DFT-PBEsol gives Ni substituting for Mn in MnFe4B2P (Fmmm) (1 in 4) a substitutional energy of 0.08 eV.
DFT-r2SCAN predicts that silicon incorporated on the antimony sublattice (site 3 of 7) in triclinic indium gallium aluminum antimonide (In2Ga2Al3Sb7) (#1) (1 out of 14) has a substitutional energy of 1.13 eV.
rMS-RPBEl gives tantalum incorporated on the niobium sublattice in tetragonal YNb2Pd9 intermetallic (#123) (1 out of 8) (remark: doubtful: it includes the strain energy of another functional's geometry) a substitutional energy of -0.16 eV.
DFT (LDA) gives bismuth incorporated on the antimony sublattice (4-fold site) in orthorhombic strontium palladium copper antimonide (Sr2PdCu4Sb3) (#21) (1 out of 9) (remark: doubtful: it includes the strain energy of another functional's geometry) a substitutional energy of 0.60 eV.
DFT-r2SCAN gives Sb substituting for Te (next to 3 In, 2 Pb and 1 Th) in ThIn2PbTe4 (P2/m) (1 in 16) a substitutional energy of 1.23 eV.
DFT-PBEsol gives zinc incorporated on the copper sublattice in cubic Cu3SbS4 (#215) (1 out of 12) a substitutional energy of -0.62 eV.
MACE-MPA-0 (machine-learned potential) predicts that gold incorporated on the palladium sublattice (site 1 of 5) in tetragonal MgHf3Pd12 intermetallic (#123) (1 out of 24) has a substitutional energy of 0.02 eV.
DFT-PBEsol predicts that copper incorporated on the cobalt sublattice in tetragonal CoSr2Ge2O7 (#113) (1 out of 4) has a substitutional energy of 0.21 eV.